Calculated properties

HSE06 on r²SCAN+rVV10 geometries gives rock-salt AlN doped with 25 at.% Er (cation basis) (fully relaxed, single Al36Er12N48 SQS) (remark: not checked against measurements; 4f levels left out) a VBM relative to wurtzite, aligned at the anions of 0.73 eV and a LUMO level relative to the wurtzite phase's LUMO, aligned at the anions of -0.39 eV.

HSE06 on r²SCAN+rVV10 geometries gives layered hexagonal (held flat) Al0.75Sc0.25N with Ge on 12.5% of the cation sites and compensating vacancies on 4.17% of the cation sites (stress-free, one quasi-random Al28Sc12Ge6N48 cell) (remark: not checked against measurements) a VBM relative to wurtzite, aligned at the anions of 0.39 eV and a LUMO level relative to the wurtzite phase's LUMO, aligned at the anions of 0.02 eV.